Simulation summary

TiPd6In (#123), vanadium dopant on a titanium site, 1 in 4
functional: DFT-r2SCAN
substitutional energy: 1.7 eV

PtZn2Al (#194), silicon dopant on an aluminum site (Si(Al)), 1 in 8
functional: DFT-HSE06
substitutional energy: 0.5 eV

D019 WIr3, gold dopant on an iridium site (Au(Ir)), 1 in 18
functional: DFT-PBEsol
substitutional energy: 1.8 eV

HgZnTe2 (#31), bismuth dopant on a tellurium site (Bi(Te)) (next to 3 Hg and 1 Zn), 1 in 16
functional: r2SCAN+rVV10
substitutional energy: 1.5 eV

Sc4C3 (#220), iron dopant on a scandium site (Fe(Sc)), 1 in 16
functional: DFT-HSE06
remark: doubtful: it includes the strain energy of another functional's geometry
substitutional energy: 2.8 eV

beta-gallium(III) selenide (#9), iridium dopant on a gallium site (Ir(Ga)) (site 1 of 2), 1 in 12
functional: DFT-HSE06
substitutional energy: 3.1 eV

cobalt distannide (CoSn2) (#140), lead dopant on a tin site (Pb(Sn)), 1 in 16
functional: r2SCAN+rVV10
substitutional energy: 0.6 eV

NbPd3Zn2 (#123), tantalum dopant on a niobium site (Ta(Nb)), 1 in 4
functional: N12
remark: doubtful: it includes the strain energy of another functional's geometry
substitutional energy: 0.1 eV